First-principles data

* TaSnTe4, sheet: GGA-PBEsol formation energy -0.19 eV/atom
* WSSe, sheet: WC electron affinity 3.76 eV
* Na3TlCoO3 [No. 9]: PBE+U largest spin moment on one atom 2.580 μB
* NiMn [P4/mmm], -1.5% uniaxial strain along [001]: r2SCAN meta-GGA largest spin moment on one atom 3.332 μB
* Tb2Fe11Ni6 [No. 166]: GGA-PBE formation energy -0.08 eV/atom
* ordered Sc0.25In0.25Al0.5N [No. 156]: GGA-PBE volume 12.9 Å³/atom
* Fe4Co3Ni [No. 139], -1.2% (100) biaxial strain: EAM (force field) energy relative to the unstrained cell 3.578 meV/atom, mean in-plane stress, positive in tension -4.308 GPa
* rhombohedral Ba2BiTaO6, -1% (0001) biaxial strain: GGA-PBE lattice constant a 6.093 Å, lattice constant c 15.02 Å, density 7.848 g/cm³, mean distance to the nearest neighbour 2.189 Å, shortest distance from Ta to its first shell of neighbours 2.009 Å, longest distance from Ta to its first shell of neighbours 2.009 Å